compound	space group	system	functional	remark	result
bare α-Al2O3(0001)	-	reaction Al(OCH3)* + CH3OH(g) → Al(OCH3)2* + H* (on O) at a top Al atom (originally bonded to 3 O), 1.37 nm² cell	ωB97M-V//r2SCAN+rVV10	not checked against measurements	energy change on ligand uptake -2.47 eV
Zn(C2H5)F(a) → ZnF(a) + C2H5(a) on the molybdenum (110) surface	-	-	r2SCAN+rVV10//rev-vdW-DF2	the same calculation in rev-vdW-DF2 missed its lab check	intrinsic activation energy of the surface step, from the adsorbed reactant 0.10 eV; Ea,app (from the gas-phase reactant) -2.10 eV
beta-Si3N4	P63/m	Au on Si's site, net spin 1 μB at charge -2 and 0 μB at charge -3	r2SCAN + one-dimensional multiphonon theory with HSE06 coupling	from an extrapolated curve; other routes probably dominate; such values missed their lab check badly, and real capture can be far faster	σp (direct multiphonon, 300 K, q = -3) 9.5e-22 cm²
rutile GeO2	P42/mnm	N on O's site next to a vacancy of O, charge +1, atom: O with 3 Ge at 1.76 to 1.87 Å, 3.9 Å from the defect	DFT (r2SCAN)	-	O Bader charge q (ground state) -1.31 e; change in O Bader charge relative to the perfect crystal -0.02 e
chlorine-terminated Si(001)-2×1 surface	-	reaction Sn (second layer) + Si (top layer) → Sn (top layer) + Si (second layer) (direct exchange between the top two layers; the two bonded atoms swap places directly, with no adatom or vacancy to help), 2.36 nm² slab cell	transition-state theory on RPBE//r2SCAN+rVV10	not checked against measurements	log10 of k in 1/s for the activated step at a temperature of 400 °C -8.8; log10 of k in 1/s for the activated step at a temperature of 600 °C -3.7; log10 of k in 1/s for the activated step at a temperature of 800 °C -0.5; log10 of k in 1/s for the activated step at a temperature of 1000 °C 1.6
θ-CuAl2(001) slab with one N atom substituted at the Cu site 1.0 Å below its Al-terminated surface	-	structural relaxation displaces nitrogen from the site	RPBE on rescaled rev-vdW-DF2 geometries	the same calculation in rev-vdW-DF2 missed its lab check on pure metals; metastable, as a structure with a displaced host atom lies lower	ΔE for host + NH3(g) → host with N in place of one Cu + 3/2 H2(g) + Cu(s) 0.64 eV
Te + Pt system (two neutral atoms in free space)	-	for the lowest state found, signed by the polarity of the platinum end	scalar-relativistic r2SCAN	-	dipole moment at a separation of 1.5 Å 0.13 D; dipole moment at a separation of 1.6 Å 0.36 D; dipole moment at a separation of 1.8 Å 0.47 D; dipole moment at a separation of 2 Å 0.40 D; dipole moment at a separation of 2.2 Å 0.31 D
elementary step CH2CHC* + O* → CHCHC* + OH* on Rh(111)	-	-	optB88-vdW//rev-vdW-DF2	the same calculation in rev-vdW-DF2 missed its lab check	activation energy relative to the separately adsorbed reactants 1.40 eV
gaseous Sn(NiPr2)4	-	-	PBE0-D3(BJ)	-	dipole moment 0.59 D; HOMO energy level -5.71 eV; theoretical HOMO-LUMO energy gap 5.45 eV; E_ZPE 2053.8 kJ mol⁻¹; molar entropy under standard conditions of pressure, 298 K 936 J/(mol K); calculated harmonic wavenumber of the strongest IR absorption band 3120 1/cm
HfO2/SiO2/Si0.75Ge0.25(001) (channel strained to Si)	-	Si atom (bonded to 4 Si at 2.36 to 2.37 Å; 7.3 Å into the Si0.75Ge0.25 from the Si0.75Ge0.25/SiO2 interface at the channel's lower face) in a stack	PBEsol ΔSCF on HSE06 geometries	atoms' shifts narrowly missed their lab check; one small model of the interface; the alloy is an ordered stand-in; the frozen core made Si's shifts 12% too large in test molecules	ΔEB(Si 2p) referenced to the average line position inside the Si0.75Ge0.25 0.03 eV; silicon 2p binding energy shift excluding final-state effects, measured from the average line inside the Si0.75Ge0.25 0.01 eV; final-state (relaxation) component of the Si 2p chemical shift referenced to the mean peak position inside the Si0.75Ge0.25 0.02 eV
GaN	-	Sb_Ga, charge state +2	hybrid DFT (HSE06)	-	on-site spring constant k_min of antimony in the most compliant direction 32.1 eV/Å²; on-site force constant of Sb along the intermediate principal axis 34.8 eV/Å²; Sb self-force constant along the stiffest principal axis 34.8 eV/Å²
an O vacancy near the interface of amorphous HfO2 on amorphous InGaZnO4	-	1.0 Å into the amorphous InGaZnO4 from interface 1, total charge +1, reaction: H in the O vacancy → the vacancy + H on a nearby anion	hybrid DFT (HSE06)	one path at one site in one model; may include a change elsewhere in the stack; the products have a lower arrangement; not checked against measurements	activation energy of the reverse reaction 0.96 eV; energy difference between final and initial states, E_f − Ei -0.33 eV
surface reaction Ti(NH3)I4_ads → Ti(NH3)I3_ads + I_ads on TiN(100), N/Ti termination	-	-	r2SCAN+rVV10//rev-vdW-DF2	the same calculation in rev-vdW-DF2 missed its lab check	intrinsic activation energy of the surface step, from the adsorbed reactant 0.50 eV
vapor-phase ligand metathesis of MoO2F2 with Si2H6 giving MoH(O)2F and SiH3SiH2F	-	-	transition-state theory with Eckart tunneling on r2SCAN-D4//ωB97X-D3(BJ)	not checked against measurements	base-10 logarithm of the limiting high-pressure rate constant k∞ in cm³ molecule⁻¹ s⁻¹ at 100 °C -24.1; base-10 logarithm of the limiting high-pressure rate constant k∞ in cm³ molecule⁻¹ s⁻¹ at 200 °C -22.0; base-10 logarithm of the limiting high-pressure rate constant k∞ in cm³ molecule⁻¹ s⁻¹ at 300 °C -20.6; base-10 logarithm of the limiting high-pressure rate constant k∞ in cm³ molecule⁻¹ s⁻¹ at 400 °C -19.6
reaction CN* → C* + N* on Si-terminated CoSi2(111)	-	-	rev-vdW-DF2	a much lower path may exist	carbon-nitrogen distance in the activated complex (bond being broken) 2.15 Å; ν‡ (magnitude of the imaginary frequency, fixed slab) 251 1/cm; transition-state net Bader charge of the adsorbate -3.19 e; E_ZPE(TS) − E_ZPE(IS) -0.05 eV
TiSi2O6 in non-crystalline form	-	reaction Ti-O + H2O → Ti-OH + H-O of one molecule with one Ti-O bond, single reaction site chosen for low ETS and low E_product, 2.18 Å bond, first shell of attacked Ti: 6 O, of leaving O: 3 Ti, θ at O = 92° and 98° relative to the bond	rev-vdW-DF2 on r2SCAN+rVV10 geometries	the same calculation in r2SCAN+rVV10 missed its lab check on reaction energies; a learned potential made the glass; other bonds change too; the search is unsure in glasses with a metal	ΔrE relative to the infinitely separated molecule and glass, negative if exoergic -1.34 eV